{"formula": "In₄GaAlP₆", "sg": "P1, #1", "case": "Pb on the In site (Pb_{In}) (site 1 of 4), 1 out of 16", "xc": "PBEsol", "length of lattice vector a [Å]": 4.063, "lattice parameter b [Å]": 8.118, "unit-cell edge length c [Å]": 9.123, "average of the 4 shortest interatomic distances from the doping site [Å]": 2.667, "change in average atomic volume [%]": 1.022}